First-principles data

r²SCAN+rVV10 on rev-vdW-DF2 geometries predicts that an ordered monolayer of the thiol C10H5F17S (R-SH → RS* + ½ H2, R = 1H,1H,2H,2H-perfluorodecyl) on theta-TaN(0001) terminated by Ta (remark: this kind of calculation missed its lab check) has a packing density with the lowest energy per molecule (out of 2.69, 3.36 and 3.84) of 2.69 molecules/nm².

rev-vdW-DF2 gives an ordered monolayer of the carboxylic acid C7H5F9O2 (R-COOH → RCOO* + ½ H2, R = 1H,1H,2H,2H-perfluorohexyl) on unmodified copper (100) (remark: this kind of calculation missed its lab check) a packing density with the lowest energy per molecule (out of 2.25, 2.63 and 3.16) of 2.25 molecules/nm².

optB88-vdW on rev-vdW-DF2 geometries predicts that an ordered monolayer of C6H6O (R-OH → RO* + H*, R = phenyl, H* on a surface anion) on clean monoclinic ZrO$_2$($\bar{1}$11) (remark: this kind of calculation missed its lab check) has a packing density with the lowest energy per molecule (out of 2.25 and 4.51) of 2.25 molecules/nm².

BEEF-vdW on rev-vdW-DF2 geometries gives an ordered monolayer of the phosphonic acid C4H11O3P (R-PO(OH)2 → RPO3H* + H*, R = butyl, H* on a surface anion) on bare rutile TiO$_2$(110) (remark: this kind of calculation missed its lab check; sensitive to the slab's thickness; at one density or more, not every molecule is bonded to the surface; at one density or more, protons moved, so the layer isn't quite the equation's product) a packing density with the lowest energy per molecule (out of 2.61, 3.49 and 5.23) of 2.61 molecules/nm².

r²SCAN+rVV10 on rev-vdW-DF2 geometries gives an ordered monolayer of the aminosilane C6H17NSi (O-H* + R-SiMe2(NMe2) → O-SiMe2R* + HNMe2, R = ethyl) on OH-saturated 4H-SiC(0001), each outermost Si carrying one OH (remark: this kind of calculation missed its lab check; on the hexagonally stacked one of this polytype's two terraces) a packing density with the lowest energy per molecule (out of 2.04, 2.44 and 3.05) of 2.04 molecules/nm².

rev-vdW-DF2 gives an ordered monolayer of the amine C8H19N (R-NH2 → RNH2*, R = octyl) on bare β-Mo2N(001) (remark: this kind of calculation missed its lab check; r2SCAN+rVV10's magnetism here may be an artefact) a packing density with the lowest energy per molecule (out of 3.69 and 5.54) of 3.69 molecules/nm².

BEEF-vdW on rev-vdW-DF2 geometries gives an ordered monolayer of the silanetriol C6H7F9O3Si (O-H* + R-Si(OH)3 → O-Si(OH)2R* + H2O, R = 1H,1H,2H,2H-perfluorohexyl) on (0001)-oriented α-Al$_2$O$_3$ with a hydroxylated surface (15.3 bridging OH sites/nm²) (remark: this kind of calculation missed its lab check; the silanes aren't cross-linked) a packing density with the lowest energy per molecule (out of 2.56 and 3.41) of 3.41 molecules/nm².

optB88-vdW on rev-vdW-DF2 geometries predicts that an ordered monolayer of the phosphonic acid C18H39O3P (R-PO(OH)2 → RPO3H* + ½ H2, R = octadecyl) on unmodified palladium (111) (remark: this kind of calculation missed its lab check; r2SCAN+rVV10's magnetism here may be an artefact; at one density or more, without spin, though the layer may be magnetic) has a packing density with the lowest energy per molecule (out of 3.81, 4.36 and 5.09) of 3.81 molecules/nm².

BEEF-vdW on rev-vdW-DF2 geometries predicts that an ordered monolayer of the carboxylic acid C13H10O2 (R-COOH → RCOO* + ½ H2, R = biphenyl-4-yl) on pristine RuAl(110) (remark: this kind of calculation missed its lab check; r2SCAN+rVV10's magnetism here may be an artefact) has a packing density with the lowest energy per molecule (out of 3.19 and 3.99) of 3.99 molecules/nm².

r²SCAN+rVV10 on rev-vdW-DF2 geometries predicts that an ordered monolayer of the carboxylic acid C11H5F17O2 (R-COOH → RCOO* + H*, R = 1H,1H,2H,2H-perfluorodecyl, H* on a surface anion) on pristine MgO(100) (remark: this kind of calculation missed its lab check) has a packing density with the lowest energy per molecule (out of 2.84, 3.25 and 3.79) of 3.79 molecules/nm².

r²SCAN+rVV10 on rev-vdW-DF2 geometries predicts that an ordered monolayer of the alcohol C4H10O (R-OH → RO* + ½ H2, R = butyl) on unmodified iridium (111) (remark: this kind of calculation missed its lab check) has a packing density with the lowest energy per molecule (out of 3.93, 4.49 and 5.24) of 3.93 molecules/nm².

r²SCAN+rVV10 on rev-vdW-DF2 geometries gives an ordered monolayer of the alcohol C10H5F17O (R-OH → RO* + ½ H2, R = 1H,1H,2H,2H-perfluorodecyl) on pristine TiN(100) (remark: this kind of calculation missed its lab check) a packing density with the lowest energy per molecule (out of 2.8, 3.2 and 3.74) of 3.20 molecules/nm².

optB88-vdW on rev-vdW-DF2 geometries gives an ordered monolayer of the alcohol C10H5F17O (R-OH → RO* + ½ H2, R = 1H,1H,2H,2H-perfluorodecyl) on unmodified tungsten (110) (remark: this kind of calculation missed its lab check) a packing density with the lowest energy per molecule (out of 2.36, 2.83 and 3.54) of 2.83 molecules/nm².

r²SCAN+rVV10 on rev-vdW-DF2 geometries predicts that an ordered monolayer of the silanetriol C6H8O3Si (O-H* + R-Si(OH)3 → O-Si(OH)2R* + H2O, R = phenyl) on hydroxylated rutile SnO2(110), with 4.7 terminal OH and 4.7 bridging OH per nm² (remark: this kind of calculation missed its lab check; sensitive to the slab's thickness; the silanes aren't cross-linked; at one density or more, includes a rearrangement of the surface) has a packing density with the lowest energy per molecule (out of 3.11 and 4.66) of 3.11 molecules/nm².

BEEF-vdW on rev-vdW-DF2 geometries predicts that an ordered monolayer of the sulfonic acid C10H5F17O3S (R-SO3H → RSO3* + H*, R = 1H,1H,2H,2H-perfluorodecyl, H* on a surface anion) on clean monoclinic HfO$_2$(001) (remark: this kind of calculation missed its lab check; at one density or more, includes a rearrangement of the surface) has a packing density with the lowest energy per molecule (out of 1.9, 2.53 and 3.79) of 1.90 molecules/nm².

rev-vdW-DF2 gives an ordered monolayer of the thiol C8H18S (R-SH → RS* + H*, R = octyl, H* on a surface anion) on unpassivated (010) face of β-Ga$_2$O$_3$ (remark: this kind of calculation missed its lab check) a packing density with the lowest energy per molecule (out of 1.46, 2.91 and 4.37) of 1.46 molecules/nm².